DFT results

ZrTiV2Si8 in P1, neutral Si vacancy (next to 6 Si, 2 Ti, 2 V and 2 Zr), 36-atom simulation cell by r²SCAN -> N(E) within ~0.4 eV of EF 0.396 states/eV per atom
CaCu6O8 in Fm-3m, Cl substitutional on O, 1/32 substitution by GGA-PBEsol -> N(E) within ~0.4 eV of EF 0.486 states/eV per atom
HfTi3C2As2 in P3m1, W substituting for Ti (site 1 of 3), 1 in 12 by SOGGA11 -> N(E) within ~0.4 eV of EF 0.523 states/eV per atom
Zr3TiN in R-3m, Hf substitutional on Ti, 1/7 substitution by GGA-PBEsol -> N(E) within ~0.4 eV of EF 0.903 states/eV per atom